How well do first-principles methods describe RuAsTe (P21/c)?

### Density
| source | value | notes |
|---|---|---|
| lab | 8.58 g/cm³ | arsenopyrite type, 298 K, X-ray density |
| r2SCANh | 8.54 g/cm³ | calculated |
| HSE | 8.63 g/cm³ | calculated |
| r2SCAN+rVV10 | 8.52 g/cm³ | calculated |
| r²SCAN | 8.432 g/cm³ | calculated |